DFT results

Calculations on a C atom (in a molecule with no bond to the surface; bonded to 2 H, C and I) of intact adsorbed EtI on amorphous SiO₂ bearing 4.1 OH groups per square nanometer (coverage 0.69 per nm²) with HSE06 ΔSCF on r2SCAN+rVV10 geometries (remark: its lab check passed, but had no case like this; one small patch, and a learned potential made the glass; the surface is metastable, as it has a lower form) yield a C 1s BE (vs. E_vac of the adsorbate-free surface, one-point calibration to experiment) of 291.07 eV.

Calculations on an O atom (neighbours Ga at 1.82 Å (which has 4 O), Ga at 1.87 Å (5 O), In at 2.17 Å (6 O)) in melt-quenched amorphous InGaZnO₄ (quench rate 270 K/ps) (defect-free, quenched sample 2, rearranged to a lower form, 1 eV broadening, energy scale calibrated to ZnO's measured peak) with r2SCAN with a full core hole (remark: such values missed their lab check; a learned potential made the glass) yield an O K-edge XANES onset energy at σ = 0.25 Mb of 532.40 eV, a centroid energy of the O K-edge absorption spectrum between 528 and 548 eV of 538.42 eV, a 1st peak energy in O K-XANES (of 2 peaks) of 535.2 eV and a photon energy of O K-edge absorption peak 2 of 2 of 542.9 eV.